Computed values

| crystal | space group | system | functional | result | experimental value |
|---|---|---|---|---|---|
| CuAuLa2Se4 | Pma2 | - | PBEsol | cell length a 7.690 angstrom; cell length b 7.589 angstrom; length of lattice vector c 6.396 angstrom; density 7.600 g/cc; nearest-neighbor distance averaged over all atoms 2.599 angstrom; average distance d_avg from Au to the 3 nearest atoms 2.547 angstrom | - |
| Ti2LaKO6 | I-42m | - | PBEsol | cell length a 5.458 angstrom; length of lattice vector c 7.837 angstrom; density 5.259 g/cc; nearest-neighbor distance averaged over all atoms 2.076 angstrom; separation of the closest pair of atoms 1.952 angstrom | - |
| Mo3CP2 | R32 | O dopant on a C site (OC), 1 in every 4 substituted | PBEsol | cell length a 5.398 angstrom; length of lattice vector c 9.200 angstrom; avg. dopant–NN distance (6 neighbors) 2.370 angstrom; change in average atomic volume 0.509 % | - |
| CdHgSTe | R3m | I substituting for S, 1 in 7 | PBEsol | cell length a 4.452 angstrom; avg. dopant–NN distance (4 neighbors) 3.112 angstrom; change in average atomic volume 3.749 % | - |
| Al2CuRu | Cmmm | - | PBEsol | cell length a 5.717 angstrom; cell length b 24.04 angstrom; length of lattice vector c 3.037 angstrom | - |
| SnSi11 | Cm | - | PBE | cell length a 17.16 angstrom; cell length b 3.933 angstrom; length of lattice vector c 7.864 angstrom | - |
| alpha-tin monoxide | P4/nmm | - | r²SCAN+rVV10 | cell length a 3.800 angstrom; length of lattice vector c 4.753 angstrom; density 6.521 g/cc; nearest-neighbor distance averaged over all atoms 2.221 angstrom; average interlayer distance d 4.753 angstrom | a = 3.802, c = 4.836 Å (litharge type (B10), 299 K), density = 6.45 g/cm³ (tetragonal, 298 K) |
| NbSSe | Pm | - | PBE+D3(BJ) | cell length a 5.839 angstrom; cell length b 3.366 angstrom; length of lattice vector c 6.377 angstrom; density 5.690 g/cc; nearest-neighbor distance averaged over all atoms 2.501 angstrom; conventional unit cell angle β 108.3 degrees | - |